| Compound | Space group | Method | Remark | Maximum zone-center phonon frequency (no LO-TO splitting) [cm⁻¹] |
|---|---|---|---|---|
| tetragonal Rh3Ga2Al | P4/mmm | r2SCAN | without LO-TO splitting | 351 |